[DD-RSH-CAM] luzonite AlGa3As4, Nb-for-Ga substitution (Nb_{Ga}), ordered phase of the alloy: closest niobium–arsenic distance, charge state +1 = 2.49 Å, magnitude of the Nb displacement from its lattice site for defect charge +1 = 0.03 Å, closest niobium–arsenic distance, charge state 0 = 2.53 Å, magnitude of the Nb displacement from its lattice site for defect charge 0 = 0.01 Å